{"compound": "hexagonal La2O2S", "method": "r2SCAN+rVV10", "density [g/cm³]": 5.78, "energy above competing phases [meV/atom]": -117, "cohesive energy [eV/atom]": 6.95, "measured": "density = 5.75 g/cm³ (hexagonal)"}
{"compound": "Li3Ag4CuCd4In8S20", "space_group": "I-4, no. 82", "method": "DFT (r2SCAN)", "volume [Å³/atom]": 23.9}
{"compound": "NiZr(BO3)2", "space_group": "R-3, no. 148", "method": "r2SCAN+U", "shear modulus [GPa]": 83, "Young's modulus [GPa]": 214}
{"compound": "NiPt3Al6", "space_group": "P-3m1, no. 164", "system": "(0001)-oriented surface, no spin", "method": "DFT (r2SCAN)", "work function [eV]": 4.21}
{"compound": "Ag2Pd2O7", "space_group": "Pmmm, no. 47", "method": "DFT (r2SCAN)", "density [g/cm³]": 5.88, "energy above competing phases [meV/atom]": 152, "cohesive energy [eV/atom]": 3.26, "states at Fermi level [per eV per atom]": 0.32}
{"compound": "Sc10MgZr5Ru10Ag9", "space_group": "I4", "method": "DFT (r2SCAN)", "density [g/cm³]": 7.83, "energy above competing phases [meV/atom]": 18, "cohesive energy [eV/atom]": 5.07, "states at Fermi level [per eV per atom]": 0.31}
{"compound": "RbNaCaLu4O8", "space_group": "Cmc21, no. 36", "method": "DFT (r2SCAN)", "net magnetic moment [μB/atom]": 0.00}
{"compound": "orthorhombic perovskite GdGaO3", "system": "(010)-oriented surface, against: SiC", "method": "band alignment (HSE06, as a correction to r2SCAN)", "remark": "about 0.8 eV less on a face of like energy", "barrier for holes from cubic SiC by HSE06 [eV]": 1.13, "limiting barrier from cubic SiC by HSE06 at the most stable face [eV]": 1.13}
{"compound": "TiSi17N24", "space_group": "Pm, no. 6", "method": "the study of doping limits (r2SCAN, against HSE06's band edges)", "p-type doping limit above the valence-band top [eV]": -0.10, "n-type doping limit below the conduction-band bottom [eV]": -0.44}
{"compound": "Ca7Ag24CuF48", "space_group": "Cmm2, no. 35", "system": "(001)-oriented surface", "method": "DFT (r2SCAN)", "surface energy [J/m2]": 0.50}
{"compound": "NaPaPd6", "space_group": "P4/mmm", "method": "DFT (r2SCAN)", "bulk modulus [GPa]": 134}
{"compound": "Si4O8Se", "space_group": "P1, no. 1", "method": "the study of doping limits (r2SCAN, against HSE06's band edges)", "p-type doping limit above the valence-band top [eV]": -0.25}
{"compound": "K2MgSnO4", "space_group": "P2/c, no. 13", "system": "(10-1)-oriented surface", "method": "DFT (r2SCAN)", "adsorption energy of whole H2 in r2SCAN [eV]": -0.09}
{"compound": "SrY9Ga2S8", "space_group": "P2/m, no. 10", "system": "(010)-oriented surface", "method": "DFT (r2SCAN)", "adsorption energy of whole NH3 in r2SCAN [eV]": -0.88}
{"compound": "orthorhombic PdS2", "space_group": "Pbca, no. 61", "system": "interstitial H atom", "method": "r2SCAN+rVV10, against HSE06's band edges", "defect's donor level, below the conduction-band bottom [eV]": 0.47, "defect's acceptor level, above the valence-band top [eV]": 0.39, "defect's deepest level, from the nearer band edge [eV]": 0.39, "formation energy of interstitial H⁺ at the valence-band top, from H2 gas [eV]": 1.06}
{"compound": "ordered Sn0.1Si0.9", "space_group": "C2/m, no. 12", "method": "DFT (r2SCAN)", "bulk modulus [GPa]": 89}
{"compound": "Mn2Co5Ir13", "space_group": "Cm, no. 8", "method": "DFT (r2SCAN)", "density [g/cm³]": 17.93, "energy above competing phases [meV/atom]": 58, "cohesive energy [eV/atom]": 6.19, "states at Fermi level [per eV per atom]": 0.86}
{"compound": "NdRu2Ge2", "space_group": "I4/mmm, no. 139", "method": "DFT (r2SCAN)", "formation energy [eV/atom]": -0.72}
{"compound": "La4Be61Si6", "space_group": "P321, no. 150", "system": "species: O2", "method": "DFT (r2SCAN)", "energy given off on taking up O2 [eV per molecule]": 11.91, "mass that the first step takes up as O2 [%]": 74.1}
{"compound": "Ni8Si8HTe8", "space_group": "R3m, no. 160", "method": "DFT (r2SCAN)", "calculated band gap [eV]": 0.00}
{"compound": "Ca5Mn11BeZnP12", "space_group": "P1", "method": "DFT (r2SCAN)", "bulk modulus [GPa]": 60}
{"compound": "Al4Sb3As", "space_group": "Pmn21", "system": "(210) surface", "method": "r2SCAN+rVV10", "surface energy [J/m2]": 0.70}
{"compound": "Sr3Be2ZnSi3", "space_group": "Cmcm", "system": "(312) surface", "method": "DFT (r2SCAN)", "surface energy [J/m2]": 0.96}
{"compound": "Pd3Au2Hg2Cd4", "space_group": "I4/mmm, no. 139", "method": "DFT (r2SCAN)", "volume [Å³/atom]": 18.3}